compound	symmetry	case	method	remark	result
cubic SiC	F-43m, #216	Nb replacing Si at a full screw dislocation, Burgers vector 1/2⟨110⟩, line along ⟨110⟩, core structure: glide set, reconstructed with a double period, one defect per 12.3 Å of line	HSE06 on r2SCAN geometries	the same calculation in r2SCAN missed its lab check in Si	binding energy to the dislocation (positive if they attract, charge +1) 1.25 eV
cubic Si	Fd-3m, #227	Ir_Si at the extrinsic Frank partial, Burgers vector 1/3⟨111⟩, line along ⟨110⟩, fault plane (111), core structure: 5/7 ring, with every atom fourfold, one defect per 15.4 Å of line	HSE06 on r2SCAN geometries	the same calculation in r2SCAN missed its lab check	binding energy to the dislocation (positive if they attract, Fermi level 0.19 eV above the valence band) 1.01 eV; binding energy to the dislocation (positive if they attract, Fermi level 0.8 eV above the valence band) 1.47 eV